With HSE06, we obtain for Al2SiSe [I-42d, no. 122] a G_VRH of 35.85 GPa, a polycrystalline Young's modulus (Hill) of 90.97 GPa, an elastic modulus C11 of 96.65 GPa, an elastic modulus C12 of 51.59 GPa, an elastic modulus C13 of 47.67 GPa and an elastic modulus C33 of 102.8 GPa.
With PET-OMAD-S (machine-learned potential), we obtain for Mo3RuGe4 [R3] a G_VRH of 97.58 GPa, a polycrystalline Young's modulus (Hill) of 250.3 GPa, a highest Γ-point phonon frequency of the simulation cell of 302.0 cm⁻¹, an E_mix (ref. RuGe and MoGe, both P213) of 14.71 meV atom⁻¹, a VRH Poisson's ratio of 0.283 and a speed of sound (longitudinal, polycrystalline) of 5.820 km/s.
Calculations on BeZnTe2 [Pmn21] with vdW-DF2 yield a G_VRH of 26.14 GPa, a polycrystalline Young's modulus (Hill) of 64.91 GPa, a VRH Poisson's ratio of 0.241, a speed of sound (longitudinal, polycrystalline) of 3.956 km/s, a transverse sound velocity v_t of the polycrystalline aggregate of 2.309 km/s and an elastic Debye temperature θ_D of 251.4 K.
With Stillinger-Weber (force field), we obtain for Zn6TeS5 [P31m, no. 157] a G_VRH of 28.75 GPa, a polycrystalline Young's modulus (Hill) of 76.64 GPa, a highest Γ-point phonon frequency of the simulation cell of 458.6 cm⁻¹, an E_mix (ref. ZnTe and ZnS, both P63mc) of 26.83 meV atom⁻¹, a VRH Poisson's ratio of 0.333 and a speed of sound (longitudinal, polycrystalline) of 5.103 km/s.
With PET-OMAD-S (machine-learned potential), we obtain for CaHfV2O8 [I-4m2, no. 119] a G_VRH of 53.80 GPa, a polycrystalline Young's modulus (Hill) of 143.6 GPa, an elastic modulus C11 of 258.8 GPa, an elastic modulus C12 of 56.43 GPa, an elastic modulus C13 of 88.91 GPa and an elastic modulus C33 of 336.6 GPa.
Calculations on K4MgCdSn2 [P-6m2, no. 187] with PBEsol yield a G_VRH of 11.09 GPa, a polycrystalline Young's modulus (Hill) of 26.46 GPa, an elastic modulus C11 of 43.60 GPa, an elastic modulus C12 of 11.93 GPa, an elastic modulus C13 of 7.00 GPa and an elastic modulus C33 of 13.22 GPa.
Calculations on CaIr2RhAl4 [R-3m, no. 166] with PET-OMat-S (machine-learned potential) yield a G_VRH of 55.84 GPa, a polycrystalline Young's modulus (Hill) of 139.4 GPa, an elastic modulus C11 of 249.0 GPa, an elastic modulus C12 of 90.62 GPa, an elastic modulus C13 of 45.68 GPa and an elastic modulus C33 of 90.68 GPa.
With PET-OMat-S (machine-learned potential), we obtain for La3GeN [P4/mbm, no. 127] a G_VRH of 31.26 GPa, a polycrystalline Young's modulus (Hill) of 81.67 GPa, an elastic modulus C11 of 110.1 GPa, an elastic modulus C12 of 52.85 GPa, an elastic modulus C13 of 44.88 GPa and an elastic modulus C33 of 127.9 GPa.
Calculations on HfZrAg [P4/mmm] with PET-MAD-S 1.6 (machine-learned potential) yield a G_VRH of 44.85 GPa, a polycrystalline Young's modulus (Hill) of 117.1 GPa, an elastic modulus C11 of 143.3 GPa, an elastic modulus C12 of 61.13 GPa, an elastic modulus C13 of 90.18 GPa and an elastic modulus C33 of 136.4 GPa.
Calculations on CoNi5 [P-6m2, no. 187] with PET-OMat-S (machine-learned potential) yield a G_VRH of 82.72 GPa, a polycrystalline Young's modulus (Hill) of 217.8 GPa, an elastic modulus C11 of 329.0 GPa, an elastic modulus C12 of 146.3 GPa, an elastic modulus C13 of 116.9 GPa and an elastic modulus C33 of 361.0 GPa.
With MACE-MPA-0+D3(BJ) (machine-learned potential), we obtain for K2SiP2 [Ibam, no. 72] a G_VRH of 12.76 GPa, a polycrystalline Young's modulus (Hill) of 34.06 GPa, a VRH Poisson's ratio of 0.334, a speed of sound (longitudinal, polycrystalline) of 4.894 km/s, a transverse sound velocity v_t of the polycrystalline aggregate of 2.442 km/s and an elastic Debye temperature θ_D of 274.9 K.
Calculations on Ca2AgInSe4 [I-42m, no. 121] with PET-MAD-S 1.6 (machine-learned potential) yield a G_VRH of 4.20 GPa, a polycrystalline Young's modulus (Hill) of 12.17 GPa, an elastic modulus C11 of 42.00 GPa, an elastic modulus C12 of 38.35 GPa, an elastic modulus C13 of 37.05 GPa and an elastic modulus C33 of 41.44 GPa.
With EAM (force field), we obtain for FeNi2 [I41/amd] a G_VRH of 154.3 GPa, a polycrystalline Young's modulus (Hill) of 393.2 GPa, an elastic modulus C11 of 414.2 GPa, an elastic modulus C12 of 265.5 GPa, an elastic modulus C13 of 225.8 GPa and an elastic modulus C33 of 368.3 GPa.
With EAM (force field), we obtain for FePt2Au [R-3m, no. 166] a G_VRH of 45.09 GPa, a polycrystalline Young's modulus (Hill) of 126.3 GPa, an elastic modulus C11 of 334.1 GPa, an elastic modulus C12 of 206.7 GPa, an elastic modulus C13 of 163.4 GPa and an elastic modulus C33 of 229.8 GPa.
Calculations on Ra2ScSbO6 [Fm-3m, no. 225] with PBEsol yield a G_VRH of 93.73 GPa, a polycrystalline Young's modulus (Hill) of 232.1 GPa, an elastic modulus C11 of 260.5 GPa, an elastic modulus C12 of 91.60 GPa, an elastic modulus C44 of 100.5 GPa and a VRH Poisson's ratio of 0.238.
Calculations on IrPtGe4 [I4_1/amd, no. 141] with PET-OMAD-S (machine-learned potential) yield a G_VRH of 18.88 GPa, a polycrystalline Young's modulus (Hill) of 54.01 GPa, an elastic modulus C11 of 155.4 GPa, an elastic modulus C12 of 116.1 GPa, an elastic modulus C13 of 115.4 GPa and an elastic modulus C33 of 156.5 GPa.
With MACE-MPA-0 (machine-learned potential), we obtain for Ir3Cu2 [R-3m, no. 166] a G_VRH of 115.0 GPa, a polycrystalline Young's modulus (Hill) of 302.3 GPa, an elastic modulus C11 of 508.7 GPa, an elastic modulus C12 of 216.0 GPa, an elastic modulus C13 of 151.1 GPa and an elastic modulus C33 of 413.4 GPa.
Calculations on ScGeTe [P4/nmm, no. 129] with PET-OMat-S (machine-learned potential) yield a G_VRH of 46.67 GPa, a polycrystalline Young's modulus (Hill) of 112.5 GPa, an elastic modulus C11 of 127.8 GPa, an elastic modulus C12 of 45.33 GPa, an elastic modulus C13 of 33.70 GPa and an elastic modulus C33 of 99.12 GPa.
With PET-OMat-S (machine-learned potential), we obtain for Rh3Pt [I4/mmm] a G_VRH of 128.9 GPa, a polycrystalline Young's modulus (Hill) of 329.0 GPa, an elastic modulus C11 of 379.4 GPa, an elastic modulus C12 of 177.4 GPa, an elastic modulus C13 of 179.2 GPa and an elastic modulus C33 of 376.1 GPa.
Calculations on RhPCl2 [P3m1, no. 156] with PET-OMat-S+D3(BJ) (machine-learned potential) yield a G_VRH of 12.14 GPa, a polycrystalline Young's modulus (Hill) of 32.37 GPa, an elastic modulus C11 of 100.5 GPa, an elastic modulus C12 of 42.76 GPa, an elastic modulus C13 of 9.42 GPa and an elastic modulus C33 of 30.52 GPa.
Calculations on Zn2Cd2S3Se [Pmm2, no. 25] with r²SCAN yield a G_VRH of 23.70 GPa, a polycrystalline Young's modulus (Hill) of 63.54 GPa, a VRH Poisson's ratio of 0.341, a speed of sound (longitudinal, polycrystalline) of 4.523 km/s, a transverse sound velocity v_t of the polycrystalline aggregate of 2.224 km/s and an elastic Debye temperature θ_D of 261.5 K.
With MACE-MPA-0 (machine-learned potential), we obtain for TiFeSi [Pnma] a G_VRH of 77.86 GPa, a polycrystalline Young's modulus (Hill) of 201.7 GPa, a VRH Poisson's ratio of 0.295, a speed of sound (longitudinal, polycrystalline) of 6.973 km/s, a transverse sound velocity v_t of the polycrystalline aggregate of 3.759 km/s and an elastic Debye temperature θ_D of 528.1 K.
Calculations on Cu2HgGeS2Se2 [Fmm2] with PET-MAD-S 1.6+D3(BJ) (machine-learned potential) yield a G_VRH of 24.42 GPa, a polycrystalline Young's modulus (Hill) of 65.26 GPa, a VRH Poisson's ratio of 0.336, a speed of sound (longitudinal, polycrystalline) of 4.025 km/s, a transverse sound velocity v_t of the polycrystalline aggregate of 1.999 km/s and an elastic Debye temperature θ_D of 241.6 K.
Calculations on Na3LiMn2Br4Cl4 [Pm, no. 6] with PBEsol yield a G_VRH of 10.15 GPa, a polycrystalline Young's modulus (Hill) of 25.53 GPa, a highest Γ-point phonon frequency of the simulation cell of 277.4 cm⁻¹, a maximum local spin moment of 4.450 Bohr magnetons, an E_mix (ref. Li2MnBr2Cl2 and Na2MnBr2Cl2, both Pmm2) of 3.824 meV atom⁻¹ and a VRH Poisson's ratio of 0.257.